Simulation summary

orthorhombic BaSrCdAs<sub>2</sub> (space group Cmc2<sub>1</sub>); hybrid DFT (HSE06); ΔE<sub>f</sub>: -1.12 eV per atom
monoclinic Co<sub>4</sub>Ni(100) surface (space group C2/m), thickness t = 10.6 Å; MACE-MPA-0 (machine-learned potential); surface energy γ: 2.49 J/m^2
monoclinic ScVO<sub>4</sub> (scandium vanadate) (space group C2/c), Ru<sub>V</sub>, 1 out of 4; hybrid DFT (HSE06); calculated highest occupied to lowest unoccupied eigenvalue gap: 1.910 eV; total magnetic moment per cell: 1 Bohr magnetons; max. atomic spin moment m<sub>s</sub>: 0.661 Bohr magnetons
cubic Mo<sub>4</sub>CoGaS<sub>8</sub> (space group F-43m); hybrid DFT (HSE06); max. atomic spin moment m<sub>s</sub>: 1.695 Bohr magnetons
Si5Ge3Sn2 (space group Imm2), neutral Si-on-Ge antisite (site 3 of 3), 30-atom cell, from the pure elements; DFT (r2SCAN); ΔE<sub>f</sub>: 0.05 eV
trigonal Co<sub>2</sub>Al<sub>2</sub>Si (space group P-3m1), Cd<sub>Al</sub>, 1 out of 12; DFT (LDA); electronic DOS in a window of about ±0.4 eV centered on the Fermi energy: 0.605 states/eV per atom
ZnAlPS, (11-20) slab, ~13 Å thick, indexed on the ordered crystal's axes, outermost P replaced by N; hybrid DFT (HSE06); calculated minimum direct band gap: 2.762 eV
CaSrZnBi2 (space group Cmc21); hybrid DFT (HSE06); calculated energy gap: 0.28 eV
trigonal Hf<sub>2</sub>ZrTiS<sub>8</sub> (space group P3m1), Vac<sub>S</sub><sup>0</sup> (site 1 of 8), supercell size: 36 atoms; r2SCAN+D3(BJ) (remark: doubtful: the moment doesn't fit the electron count, so bands are partly filled on this k-mesh); total magnetic moment per cell: 1.534 Bohr magnetons; max. atomic spin moment m<sub>s</sub>: 0.279 Bohr magnetons
orthorhombic Sc<sub>5</sub>PAs<sub>4</sub> (space group Immm); DFT (PBEsol); ΔE<sub>f</sub>: -1.43 eV per atom
monoclinic PdSnTe<sub>4</sub> (space group P2<sub>1</sub>/c); hybrid DFT (HSE06); calculated energy gap: 0.00 eV
rhombohedral Cd<sub>4</sub>ZnSe<sub>5</sub> (space group R3m); DFT (PBEsol); average volume per atom: 26.9 Å3/atom
tetragonal PbSe<sub>2</sub> (lead diselenide) (space group I4/mcm), (100) slab, thickness t = 12.8 Å; TASK; IP: 4.85 eV
orthorhombic Mn<sub>3</sub>FeNi<sub>12</sub> (space group Cmmm); DFT (r2SCAN); electronic DOS in a window of about ±0.4 eV centered on the Fermi energy: 0.539 states/eV per atom; spin polarization ratio near the Fermi energy: -33.79 %; max. atomic spin moment m<sub>s</sub>: 3.635 Bohr magnetons
HfPd9Sn2 (space group P4/mmm), neutral Pd vacancy (site 3 of 4), 24-atom cell; DFT (r2SCAN); electronic DOS in a window of about ±0.4 eV centered on the Fermi energy: 0.254 states/eV per atom
MgCd7O8 (space group P3m1); DFT (r2SCAN); lattice parameter along the a axis: 7.183 Å; length of lattice vector c: 5.598 Å
rhombohedral KOsF<sub>6</sub> (potassium hexafluoroosmate(V)) (space group R-3); DSH; calculated largest gap near E<sub>F</sub>: 7.200 eV; calculated highest occupied to lowest unoccupied eigenvalue gap: 7.200 eV; max. atomic spin moment m<sub>s</sub>: 2.520 Bohr magnetons
rhombohedral La<sub>2</sub>AsSe (space group R-3m), O<sub>i</sub><sup>0</sup>, supercell size: 28 atoms; DFT (r2SCAN); greatest distance moved by any host atom: 0.298 Å
trirutile magnesium tantalate, Sc<sub>Ta</sub>, 1 out of 8; SevenNet-l3i5 (machine-learned potential); energy of substitution: 3.29 eV
tetragonal VIr, Pt<sub>V</sub>, 1 out of 16; MACE-MPA-0 (machine-learned potential); energy of substitution: 0.23 eV
monoclinic In<sub>3</sub>Al<sub>2</sub>P<sub>5</sub> (space group Cm); hybrid DFT (HSE06); ΔE<sub>f</sub>: -0.49 eV per atom
tetragonal LiCuIn<sub>2</sub>Se<sub>4</sub> (space group I-42m), Vac<sub>In</sub><sup>0</sup>, supercell size: 32 atoms; MS-B86bl; total magnetic moment per cell: 2.904 Bohr magnetons; max. atomic spin moment m<sub>s</sub>: 0.238 Bohr magnetons
hexagonal Hf<sub>3</sub>Ir<sub>3</sub>GaGe<sub>2</sub> (space group P-62m); DFT (r2SCAN); average volume per atom: 16.4 Å3/atom
orthorhombic Sr<sub>2</sub>CuO<sub>3</sub> (distrontium cuprate) (space group Immm), P<sub>O</sub> (next to 2 Cu), 1 out of 15; DFT (PBEsol); electronic DOS in a window of about ±0.4 eV centered on the Fermi energy: 0.216 states/eV per atom
Ta4Nb2C5 (space group C2/m); hybrid DFT (HSE06); calculated energy gap: 0.00 eV
NaLiZnTe2 (space group P3m1); DFT (LDA) (remark: doubtful); average high-frequency dielectric constant: 7.301; direction-averaged n(0): 2.702
cubic Ca<sub>2</sub>PtPd(110) surface (space group Fm-3m), thickness t = 7.3 Å; BEEF-vdW (remark: doubtful: it includes the strain energy of another functional's geometry); surface energy γ: 0.80 J/m^2
trigonal SbTeCl (space group P3m1), Te<sub>Cl</sub><sup>0</sup>, 27-atom supercell, referenced to the pure elements; TM (remark: doubtful: it includes the strain energy of another functional's geometry); ΔE<sub>f</sub>: 1.58 eV
Mg3Zr4 (space group I4/mmm), (101) surface, 9.1 Å film; DFT (r2SCAN); surface energy γ: 1.56 J/m^2
Ta2Te2Se (space group C2/m), sheet, 1 layer; r2SCAN+D3(BJ); calculated energy gap: 0.00 eV
monoclinic CoAg<sub>3</sub>Cu<sub>2</sub>(100) surface (space group C2/m), thickness t = 16.4 Å; hybrid DFT (HSE06) (remark: doubtful); work function φ: 4.20 eV
monoclinic Cs<sub>2</sub>PbBr<sub>4</sub>(100) surface (space group C2/m), thickness t = 18.7 Å; HISS+SOC; IP: 6.14 eV